Calculated properties

compound & case & functional & remark & ¹¹⁵In quadrupole coupling C_Q (eQV_zz/h) [MHz] & quadrupole asymmetry parameter η \\
\hline
amorphous ternary oxide containing indium and gallium in a mole ratio of 2 to 1 & In atom (bonded to 7 O at 2.10 to 2.44 Å), defect-free, melt-quenched sample 8 & r2SCAN meta-GGA & such values missed their lab check, which had only other elements; a learned potential made the glass & -196 & 0.89 \\